Simulation summary

formula; symmetry; case; method; remark; result
CsC2O2; C2/m; B substituting for C, 1 in 16; LDA; -; "calculated largest Eg near the Fermi energy 2.190 eV; calculated HOMO-LUMO gap 0.312 eV"
Co2 Pd1 Si2; P4/mbm; (100)-oriented surface, 13.2 Å film; PBEsol; -; D(E) averaged from about 0.2 eV below to about 0.2 eV above EF 0.668 states/eV per atom
Ti2MoAu; Fm-3m; -; r²SCAN; -; lattice constant a 6.349 angstrom
Hf2Ti4In2C; I4/mmm; -; PBEsol; -; formation energy -0.37 eV atom⁻¹
Mg11 Pt1 Sr1; P-1; neutral Pt_Mg (next to 8 Mg and 2 Pt), 26-atom cell, from the pure elements; LAK; doubtful: it includes the strain energy of another functional's geometry; defect formation enthalpy ΔHf -1.69 eV
C1 Rb1; Pnma; -; HISS+SOC; -; calculated Eg (direct) 5.516 eV
LaPdCuSn2; P4/nmm; -; r²SCAN+rVV10; -; V/N 21.8 Å³ per atom
LuVO3 perovskite; -; (001)-oriented surface, 10.3 Å film; CHGNet 0.3.0 (machine-learned potential); -; surface energy σ 1.02 J/m²
NaCl-type indium monoselenide; -; (001)-oriented surface, 11.6 Å film; r²SCAN+SOC; -; surface energy σ 0.23 J/m²
Al2 Hf5 N3; R-3m; neutral V_Al, 40-atom cell, from the pure elements; r²SCAN+SOC; doubtful: it includes the strain energy of another functional's geometry; defect formation enthalpy ΔHf 3.46 eV
Sb3 Se2 Te2; C2/m; -; HSE06; -; D(E) averaged from about 0.2 eV below to about 0.2 eV above EF 0.341 states/eV per atom
ordered Fe2CoSn0.5Si0.5; P-4m2; Mn_Fe (13-fold site), 1 in 16; MACE-MPA-0 (machine-learned potential); -; energy of substitution 0.23 eV
B2 Mo1 Sc1; Amm2; neutral V_B (8-fold site), 28-atom cell; HSE12+SOC; -; D(E) averaged from about 0.4 eV below to about 0.4 eV above EF 0.295 states/eV per atom
As1 Sc2; P4/nmm; -; r²SCAN; -; D(E) averaged from about 0.2 eV below to about 0.2 eV above EF 0.743 states/eV per atom
Mg3Y2Au4; P-3m1; (10-10) surface, 16.4 Å film; LDA; doubtful: the cells may differ in a second way, such as a distortion that only some of them made, so their differences needn't come from the stated change; workfunction 3.68 eV
CaRhSn2; Cmcm; (001) surface, 11.2 Å film; r²SCAN; -; calculated bandgap 0.00 eV